Calculated properties

- MnMoV2 (P4/mmm, #123), point defect Re_Mn, 1 in 8: AM05 (remark: doubtful: it includes the strain energy of another functional's geometry) substitution energy E_sub -0.32 eV
- Ca3Ge4Ru4 (I-43m, #217), point defect Si_Ge, 1 in 12: HSE06 substitution energy E_sub -0.45 eV
- Cs2SbOF5 (I4mm), K substituting for Cs, 1 in 8: r2SCAN+SOC substitution energy E_sub 0.28 eV
- L12 AuCu3 (Pm-3m), Nb substituting for Cu, 1 in 24: rev-vdW-DF2 (remark: doubtful: it includes the strain energy of another functional's geometry) substitution energy E_sub 0.91 eV
- β-CuPd, point defect Re_Cu, 1 in 16: r2SCAN substitution energy E_sub 1.23 eV
- In8P4As3Sb (P3m1), Se substituting for As (site 3 of 3), 1 in 9: r2SCAN substitution energy E_sub 0.23 eV
- NiP2Y (I-4m2, #119), point defect Se_P, 1 in 18: r2SCAN substitution energy E_sub 0.19 eV
- MoSe3Te5W3 (P3m1, #156), vanadium dopant on a tungsten site (next to 6 Se), 1 in 9: r2SCAN (remark: doubtful: it includes the strain energy of another functional's geometry) substitution energy E_sub -0.55 eV
- Ba4RhO6 (I4/mmm), Sr substituting for Ba (6-fold site), 1 in 12: r2SCAN substitution energy E_sub -0.14 eV
- HfN5Ti5 (P-1, #2), point defect C_N (site 1 of 3), 1 in 15: HSE06 substitution energy E_sub 1.55 eV
- hcp Ru (P63/mmc), Hf substituting for Ru, 1 in 36: r2SCAN substitution energy E_sub -0.51 eV
- CaTlTeI, S substituting for I in a sheet, 1 in 9: PBEsol substitution energy E_sub 1.77 eV
- SrIr2P2 (P32), Ni substituting for Ir (site 2 of 2), 1 in 18: r2SCAN substitution energy E_sub 0.74 eV
- Sr2MgAg (Fm-3m), Pb substituting for Mg, 1 in 8: PET-OMat-S (machine-learned potential) substitution energy E_sub -1.38 eV
- Br2Cs2I4Nb (I4/mmm, #139), point defect Bi_Nb, 1 in 4: vdW-DF-C09 (remark: doubtful: it includes the strain energy of another functional's geometry) substitution energy E_sub 0.39 eV
- Ce3AlC (Pm-3m), Zn substituting for Al, 1 in 8: SevenNet-l3i5 (machine-learned potential) substitution energy E_sub 0.45 eV